r2SCAN+rVV10 run on ordered Ba3Sb1.5As0.5 (space group P21/c) finished: pressure coefficient of the band gap dE_g/dP = -0.5 meV/GPa, theoretical volume deformation potential of the band gap aV = 0.01 eV, theoretical logarithmic volume derivative of the minimum direct bandgap = 0.01 eV, bulk modulus = 23.9 GPa
r²SCAN run on Pt4Ti11Zn9 (space group Cmmm) finished: Ti–Pt nearest-neighbor distance = 2.60 Å, nearest-neighbour spacing d(Zn–Zn) = 2.68 Å, Ti–Zn nearest-neighbor distance = 2.71 Å, Pt–Zn nearest-neighbor distance = 2.76 Å
r²SCAN run on Ga2RhY8 (space group C2/m) finished: bandwidth of hyperbolic dispersion = 0.00 eV, mean ε2 over 800–2500 nm (interband only, no Drude term) = 36
r²SCAN run on Ag4Ba2Ga3Zn (space group P-4m2) finished: Fermi-level DOS projected onto Ba 5d orbitals (per eV per Ba atom) = 0.94, Fermi-level DOS projected onto Ag 4d orbitals (per eV per Ag atom) = 0.084, Fermi-level DOS projected onto Zn 3d orbitals (per eV per Zn atom) = 0.008, Fermi-level DOS projected onto Ga 4s orbitals (per eV per Ga atom) = 0.065, Fermi-level DOS projected onto Ga 4p orbitals (per eV per Ga atom) = 1.16
r²SCAN run on In2Mg5Pd2Zn (space group P4/mbm) finished: absorption cross section per particle volume (C_abs/V) for a small sphere immersed in water, 400 to 700 nm = 12 μm²/μm³, absorption cross section per particle volume (C_abs/V) for a small sphere immersed in water, 700 to 1350 nm = 2.0 μm²/μm³
r2SCAN shifted to the HSE06 gap run on B5O9Y (space group P21/c) finished: long-wavelength index of refraction = 1.69, electronic dielectric constant = 2.86, index of refraction at 589 nm = 1.70, long-wavelength birefringence = 0.021, Δn(589 nm) = 0.022, Vd = 77
r²SCAN run on ThAs2 (space group P4/nmm) finished: 6d orbital population per Th atom (occupied states) = 2.6, 5f orbital population per Th atom (occupied states) = 0.6, occupied Th 5f band centre relative to EF = -1.31 eV, 4s orbital population per As atom (occupied states) = 1.6, occupied As 4s band centre relative to EF = -10.08 eV, 4p orbital population per As atom (occupied states) = 3.4
HSE06 run on LaSe2Y (space group R3m) finished: theoretical band-gap energy = 0.0 eV
r²SCAN run on Al5Pd3Sr (space group Cmcm) finished: interband imaginary permittivity ε″ at 3 eV = 9.9, interband imaginary permittivity ε″ at 5 eV = 4.7
r2SCAN+rVV10 run on C22H16O2 (space group P1) finished: average Bader charge of C = 0.06 e, average Bader charge of H = 0.06 e, average Bader charge of O = -1.20 e
r2SCAN+U+rVV10 run on Fe2RhBr8 (space group Cm) finished: ⟨V_Bader⟩(Fe) = 13.2 Å3, ⟨V_Bader⟩(Rh) = 14.7 Å3, ⟨V_Bader⟩(Br) = 34.6 Å3
r²SCAN run on Mg2Au5Ga (space group I4/mmm) finished: absorption cross section per particle volume (C_abs/V) for a small sphere immersed in water, 400 to 700 nm = 16 μm²/μm³, absorption cross section per particle volume (C_abs/V) for a small sphere immersed in water, 700 to 1350 nm = 2.0 μm²/μm³